Simulation summary

Task: estimate the DFT-r2SCAN result for Li2MgBi (Fm-3m).
Answer: formation energy from the elements -0.35 eV per atom

Q: What does r2SCAN+U give for Cr2O3F (Pc)?
A: The density ρ is 4.75 g cm⁻³, the energy above the convex hull of competing phases is 26 meV/atom and the DOS at EF is 0.22 per eV per atom.

Q: What does r2SCAN+U give for Cr3F7 (P-1)?
A: The density ρ is 3.06 g cm⁻³ and the energy above the convex hull of competing phases is 59 meV/atom.

Task: estimate the DFT-r2SCAN result for Lu2CuRuO6 (P21/m).
Answer: computed band gap 0.39 eV

Q: What does PBE linear response give for YMn2As2 (P-3m1) (transition: Néel)?
A: The Curie-Weiss temperature from linear response is -932 K.

Q: What does DFT-PBE give for Mn2Fe4BP2 (Amm2)?
A: The density ρ is 6.99 g cm⁻³, the energy above the convex hull of competing phases is 30 meV/atom, the crystal binding energy relative to isolated atoms is 4.96 eV per atom and the DOS at EF is 0.45 per eV per atom.

Q: What does DFT-r2SCAN give for Cr2NiAs3 (R-3c)?
A: The net magnetization is 0.00 Bohr magnetons per atom.

Q: What does DFT-r2SCAN give for Mn3NiC (Pm-3m)?
A: The density ρ is 6.63 g cm⁻³, the crystal binding energy relative to isolated atoms is 4.42 eV per atom and the DOS at EF is 0.489 per eV per atom.